First-principles data

r2SCAN+U predicts that La5NiRe3O16 (P-1, triclinic) has a shear modulus G of 62.0 GPa, a modulus of elasticity of 164 GPa, a Poisson's ratio ν of 0.32, a mass density of 8.09 g/cm3, a K of 152 GPa and a Ranganathan–Ostoja-Starzewski anisotropy index of 0.28. r2SCAN predicts that Ca2Pt2Au (C2/c, monoclinic) has a shear modulus G of 30.0 GPa, a modulus of elasticity of 80.5 GPa, a Poisson's ratio ν of 0.34, a mass density of 10.4 g/cm3, a K of 84.2 GPa and a Ranganathan–Ostoja-Starzewski anisotropy index of 0.41.